PBE predicts that monoclinic ordered Al0.5Ga0.5As [Cm] (ordering with Cm symmetry, 50% of pairs unlike) (remark: doubtful: it includes the strain energy of another functional's geometry) has an energy measured from that of the Cm ordering with an unlike-pair fraction of 44% of 0.191 meV per atom.
MACE-MPA-0 (machine-learned potential) predicts that tetragonal LaTaO4 [P-4m2] has an E_form of -3.09 eV/atom.
PBE gives a sheet of PbSnNF (remark: doubtful) an ionisation energy of 5.03 eV.
GFN1-xTB (tight binding) gives orthorhombic NbWMo2S8 [Pmm2] a softest optical mode frequency at q = 0 (negative if unstable) of 19.20 cm^-1.
PBEsol predicts that TiMo2Ni9 [R3m] (+0.5% uniaxial strain along [0001]) has a N(E) within ~0.4 eV of E_F of 0.861 states/eV per atom, a ΔE vs. the undeformed cell of 0.269 meV per atom and an applied uniaxial stress (σ > 0 for tension) of 1.647 GPa.
PBEsol gives CdZnO2 [P3m1] (+1% biaxial strain in the (0001) plane) a ΔE vs. the undeformed cell of 1.111 meV per atom and an average in-plane stress (tensile positive) of 1.368 GPa.
PBEsol predicts that Hf2Zr2CN3 [R3m] has an E_form of -1.75 eV/atom.
rSCAN predicts that antifluorite Li2S has a calculated band gap of 3.85 eV.
PBEsol predicts that CaMgAsI [Pmm2] (+3% biaxial strain in the (001) plane) (remark: doubtful) has a mean high-frequency relative permittivity of 5.512 and a n_avg (long-wavelength limit, mean over directions) of 2.348.
PBE gives hexagonal TbFe3NiC [P6/mmm] an E_form of -0.13 eV/atom.
LDA gives cubic MnAg [Pm-3m] (remark: not the ground state) an E_form of 0.63 eV/atom.
PET-MAD-S 1.6 (machine-learned potential) gives monoclinic In5GaN6 [Cm] an atomic volume of 14.8 Å³/atom.